{"formula": "amorphous In-Zn oxide (In:Zn = 5:1)", "case": "In atom (bonded to 5 O at 2.10 to 2.17 Å), defect-free, quenched sample 6", "xc": "LAK on r²SCAN geometries", "remark": "such values missed their lab check, which had only other elements; a learned potential made the glass", "quadrupole coupling C_Q of ¹¹⁵In [MHz]": 278}